Computed values

Na2TeO4 (space group Pbcn) / DFT (r2SCAN) / centroid of the Na-projected phonon DOS: 200 cm-1 / centroid of the Te-projected phonon DOS: 246 cm-1 / centroid of the O-projected phonon DOS: 448 cm-1
KF·2H2O (space group Pmc2_1) / r2SCAN+rVV10 and r2SCAN / Froehlich coupling parameter of the electron polaron: 3.82 / polaron binding energy E_pol (electron): 193 meV / m*_pol (electron): 1.3 m_e / hole Fröhlich coupling constant: 12.8 / average LO phonon energy: 48 meV
wurtzite-stannite ZnAg2GeS4, p-type transport / HSE06+SOC / S at carrier concentration 1e+18 cm⁻³ and T = 300 K: 516 μV K⁻¹ / S at carrier concentration 1e+19 cm⁻³ and T = 300 K: 321 μV K⁻¹ / S at carrier concentration 1e+20 cm⁻³ and T = 300 K: 148 μV K⁻¹ / S at carrier concentration 1e+21 cm⁻³ and T = 300 K: 60 μV K⁻¹
In4Te3 (tetraindium tritelluride) (space group Pnnm), for T = 300 K / r2SCAN+rVV10 / phonon thermal conductivity in the a direction inside one 100 nm grain: 0.43 W/(m·K) / intragranular κ_lat along the b axis (grain size 100 nm): 0.39 W/(m·K) / c-axis lattice thermal conductivity of a single 100 nm grain: 0.70 W/(m·K)
CaScO4B (space group Pnma) / DFT (r2SCAN) / maximum polar-mode LO frequency ωLO: 1373 cm-1
BiS2 (bismuth disulfide) (space group C2/m), p-type transport / r2SCAN+SOC (remark: The undoped crystal's own electrons and holes change the coefficient by 10 μV/K or more up to 10¹⁸ per cm³ at 900 K, and the second set's often at heavier doping and lower temperature too. Those values hang on the gap, and on giving electrons and holes the same relaxation time. r2SCAN usually makes a gap too narrow. HSE06 gives these bands a gap of 1.47 eV) / S at carrier concentration 1e+18 cm⁻³ and T = 300 K: 680 μV K⁻¹ / S at carrier concentration 1e+19 cm⁻³ and T = 300 K: 482 μV K⁻¹ / S at carrier concentration 1e+20 cm⁻³ and T = 300 K: 287 μV K⁻¹ / S at carrier concentration 1e+21 cm⁻³ and T = 300 K: 112 μV K⁻¹
norsethite barium magnesium carbonate (space group R-3c), p-type transport / HSE06+SOC / peak relaxation-time-normalized power factor at 300 K: 7.3 ×10¹⁰ W/(m K² s) / peak relaxation-time-normalized power factor at 600 K: 18 ×10¹⁰ W/(m K² s) / peak relaxation-time-normalized power factor at 900 K: 27 ×10¹⁰ W/(m K² s)
Al2GeO4F2 (space group Pnma) / DFT (r2SCAN) / square root of the a-axis mean-square displacement of Al at 298 K: 0.058 Å / u_rms(Al) along b at 298 K: 0.057 Å / square root of the c-axis mean-square displacement (MSD) of Al at 298 K: 0.061 Å / square root of the a-axis mean-square displacement of Ge at 298 K: 0.052 Å / u_rms(Ge) along b at 298 K: 0.052 Å / square root of the c-axis mean-square displacement (MSD) of Ge at 298 K: 0.052 Å
iridarsenite (iridium diarsenide), n-type carriers / r2SCAN+SOC (remark: The undoped crystal's own electrons and holes change the coefficient by 10 μV/K or more up to 10¹⁹ per cm³ at 900 K, and the second set's often at heavier doping and lower temperature too. Those values hang on the gap, and on giving electrons and holes the same relaxation time. r2SCAN usually makes a gap too narrow. HSE06 gives these bands a gap of 1.28 eV) / S at carrier concentration 1e+18 cm⁻³ and T = 900 K: -56 μV K⁻¹ / S at carrier concentration 1e+19 cm⁻³ and T = 900 K: -515 μV K⁻¹ / S at carrier concentration 1e+20 cm⁻³ and T = 900 K: -351 μV K⁻¹ / S at carrier concentration 1e+21 cm⁻³ and T = 900 K: -188 μV K⁻¹
SnDy2S5 (space group Pbam), for T = 600 K / DFT (r2SCAN) / phonon frequency below which 50% of the heat is carried: 48 cm-1 / phonon frequency below which 90% of the heat is carried: 147 cm-1
SrGa2O4 (strontium gallate) (space group P2_1/c), for T = 600 K / DFT (r2SCAN) / phonon thermal conductivity in the a direction inside one 100 nm grain: 1.0 W/(m·K) / intragranular κ_lat along the b axis (grain size 100 nm): 1.1 W/(m·K) / c-axis lattice thermal conductivity of a single 100 nm grain: 1.0 W/(m·K)
matlockite-type SrClF (space group P4/nmm) / DFT (r2SCAN) / shortest Sr–F bond length: 2.49 Å / shortest Sr–Cl bond length: 3.11 Å